{"compound": "Tl2U2HfSe6", "space_group": "C2/m", "method": "r2SCAN+rVV10", "nearest-neighbour Hf–Se distance [Å]": 2.70, "nearest-neighbour U–Se distance [Å]": 2.91, "nearest-neighbour Tl–Se distance [Å]": 3.23}
{"compound": "NaLi2NpCl6", "space_group": "R3", "method": "r2SCAN", "nearest-neighbour Li–Cl distance [Å]": 2.49, "nearest-neighbour Np–Cl distance [Å]": 2.74, "nearest-neighbour Na–Cl distance [Å]": 2.76}
{"compound": "Ca6RhAu5", "space_group": "Immm", "method": "r2SCAN", "nearest-neighbour Ca–Rh distance [Å]": 3.03, "nearest-neighbour Ca–Au distance [Å]": 3.05}
{"compound": "Pd2Au2Zn", "space_group": "I4/mmm", "method": "r2SCAN", "nearest-neighbour Pd–Zn distance [Å]": 2.59, "nearest-neighbour Pd–Au distance [Å]": 2.85}
{"compound": "MoNiPt14", "space_group": "P4/mmm", "method": "r2SCAN", "nearest-neighbour Mo–Pt distance [Å]": 2.72, "nearest-neighbour Ni–Pt distance [Å]": 2.72, "smallest platinum–platinum separation d_min [Å]": 2.72}
{"compound": "Mg5GaSn4", "space_group": "P4/mmm", "method": "r2SCAN", "nearest-neighbour Mg–Ga distance [Å]": 2.92, "nearest-neighbour Mg–Sn distance [Å]": 3.17}
{"compound": "Ti6Nb5Au", "space_group": "Immm", "method": "r2SCAN", "nearest-neighbour Ti–Nb distance [Å]": 2.76, "nearest-neighbour Ti–Au distance [Å]": 2.83}
{"compound": "Sc2Mg7", "space_group": "P-31m", "method": "r2SCAN", "smallest magnesium–magnesium separation d_min [Å]": 3.17, "nearest-neighbour Sc–Mg distance [Å]": 3.19}